DFT results

r2SCAN+rVV10 gives the reaction Zn(C2H5)2(g) → ZnC2H5* + C2H5* (dissociative adsorption; ZnC2H5 goes to the As atom and C2H5 to the In atom) at two bonded surface atoms (bare In and bare As) on clean (110) surface of InAs (surface cell area 1.57 nm²) a d(Zn–As) at the TS (bond formed) of 2.47 angstrom, a d(C–In) at the TS (bond formed) of 2.36 angstrom, a TS bond length of the Zn–C bond that is cleaved of 2.35 angstrom and a lower bound on ν_imag at the transition state of 78 1/cm.